Compound  Symmetry  Case  Functional  Remark  Result
CrMo₃N₄(11-20)  P-6m2  d_slab = 7.0 Å  LDA  doubtful  electron work function 4.70 eV
Si₂GeO₆  C222  -  PBE+D3  doubtful: it includes the strain energy of another functional's geometry  mixing enthalpy with respect to P6222 SiO₂ and P6222 GeO₂ 3.740 meV per atom
TaNbC2  R-3m  -  vdW-DF-cx  -  density of states within about 0.2 eV of the Fermi energy 0.345 states/eV per atom; ⟨v_F⟩ 7.467 10⁵ m/s
pseudobrookite Ti₂MgO₅(001)  -  d_slab = 14.8 Å  LDA  -  E_surf 1.55 J/m^2
ZnWO4  P2/c  (001) surface, 7.5 Å film  vdW-DF  -  E_vac − E_CBM 4.76 eV
NiSbS  P2₁3  neutral Sb-on-S antisite defect, 24-atom simulation cell  r²SCAN  -  average nearest-neighbor outward relaxation at the defect site 0.126 Å; largest atomic shift in the host crystal 0.165 Å
AlGaN₂(11-20)  P3m1  d_slab = 9.4 Å  PBE+D3(BJ)  -  E_vac − E_CBM 3.41 eV
MoSeTe  -  neutral vacant Te site (site 2 of 2) in a sheet, 36-atom simulation cell  optB88-vdW  doubtful  VBM depth below vacuum 5.04 eV
shandite-type Sn₂Rh₃S₂  -  P on the S site, site fraction 1/8  PBEsol  doubtful  density of states within about 0.4 eV of the Fermi energy 0.407 states/eV per atom
ZnSn₅O₆  Pm  -  LDA  doubtful: it includes the strain energy of another functional's geometry  E_f -1.48 eV/atom
TiHf₂ZrO₈  C222  -  PBE+U  -  mixing enthalpy with respect to C222 ZrTi₃O₈ and C222 ZrHf₃O₈ 8.399 meV per atom
TiZrH₄  C2/m  W on the Zr site, site fraction 1/4  PBEsol  -  density of states within about 0.4 eV of the Fermi energy 0.433 states/eV per atom
W₂Se₃S  Cm  two-dimensional (2D) nanosheet, 2 layers thick  PBE+D3(BJ)  -  energy of cleavage 0.60 J/m^2
NaGeNO(100)  Pca2₁  d_slab = 11.2 Å  PBE  -  E_vac − E_CBM 3.25 eV
TaTiSi₂  Immm  -  PBE  -  calculated band gap E_g 0.00 eV
L11 PtCo(11-20)  -  d_slab = 8.0 Å  PBEsol  -  electron work function 4.96 eV
MoCr3O8  Pm  N substituting for O (site 1 of 8), 6.25% N  optB88-vdW  doubtful: the cells may differ in a second way, such as a distortion that only some of them made, so their differences needn't come from the stated change  density of states within about 0.4 eV of the Fermi energy 0.297 states/eV per atom; spin polarization near the Fermi level 77.81 %; net spin magnetization integrated over the cell 13.04 Bohr magnetons; maximum site-projected spin moment 2.340 Bohr magnetons
SnGe5Si10  P1  -  SCAN  -  calculated band gap E_g 0.67 eV
Al₉NbTi₂  P-1  neutral vacant Al site (site 2 of 4), 24-atom simulation cell  PBE  doubtful: it relaxed to a cell whose proportions differ from the given one's by over 8%  density of states within about 0.4 eV of the Fermi energy 0.544 states/eV per atom
Ti2S3Se  Cm  sheet, 2 layers  LDA  doubtful: the gap is so narrow that the bands may be crossed or inverted  calculated band gap E_g 0.09 eV
ZrHf₄N₅  Immm  -  PET-OMat-S (machine-learned potential)  -  lowest optical-branch frequency at the BZ center (negative for an imaginary mode) 96.30 1/cm
Cu₂H  C2/m  neutral B interstitial defect, 36-site supercell, μ_H at the H-rich limit  PBE+D3(BJ)  doubtful: it includes the strain energy of another functional's geometry  energy of formation 2.03 eV
Ag₄SrSb₂  R-3m  Se on the Sb site, site fraction 1/8  PBEsol  -  substitution energy -0.35 eV
TiHfGeSi₃(100)  C2  d_slab = 4.3 Å  LDA  doubtful: it includes the strain energy of another functional's geometry  E_surf 1.73 J/m^2
InP  -  neutral vacant P site, 32-atom simulation cell  r²SCAN  -  average nearest-neighbor outward relaxation at the defect site -0.219 Å; largest atomic shift in the host crystal 0.219 Å
NiTiGe₂  -  (110)-cut slab, thickness ≈ 10 Å, indices referred to the ordered cell, Co substituted for the outermost Ni  PBE  -  calculated band gap E_g 0.00 eV
Cu₂NF  P-4m2  O on the F site, O doping level: 25%  r²SCAN+D3(BJ)  -  density of states within about 0.4 eV of the Fermi energy 0.349 states/eV per atom
rock salt LuS(110)  -  d_slab = 7.5 Å  PBEsol  -  average nearest-neighbour interatomic distance 2.610 Å; distance between the top and bottom atomic planes of the slab 5.789 Å; shortest interatomic distance 2.561 Å
Sc2InN3  Immm  (010) surface, 9.2 Å film  r²SCAN  -  average nearest-neighbour interatomic distance 2.225 Å; distance between the top and bottom atomic planes of the slab 6.872 Å; shortest interatomic distance 2.172 Å
NbMo3S8  Pmm2  Al substituting for Mo (site 1 of 3), 1 in 6  r²SCAN+D3(BJ)  -  substitution energy 3.13 eV
In2Al2AsPSb2  Pm  -  PBE  -  E_f -0.19 eV/atom
CuNi  C2/m  -  PBEsol  doubtful  spin polarization near the Fermi level -48.33 %